Mn at the Pt position in L12 Pt3Co (1 in 24) was studied in SevenNet-l3i5 (machine-learned potential), where its substitutional energy equals -0.41 eV.